* HfZr2O6 (No. 29): r²SCAN (on a learned potential's structures, which DFT didn't relax again where its forces were small, with any size correction from that potential's own relaxations) (remark: here with no correction for the supercell's size) migration energy E_m of Cu_i along the easiest route 0.93 eV
* Si39C41 (No. 81), ion: Cu, by: interstitial, directions: 1: r²SCAN (on a learned potential's structures, which DFT didn't relax again where its forces were small, with any size correction from that potential's own relaxations) migration energy E_m of Cu_i along the easiest route 2.45 eV